DFT results

formula; symmetry; theory; remark; result
Hf2ZrGe3N8; P1; PBEsol; doubtful; harmonic average of the effective mass of holes over crystal directions 2.534 m0
Co3IrSi8; C2/m; PBEsol; -; "calculated density 6.254 g/cc; average distance from each atom to its closest neighbor 2.303 Å; a-axis lattice constant 12.64 Å; lattice constant b 3.795 Å; lattice constant c 6.650 Å; β (conventional cell) 98.78 °"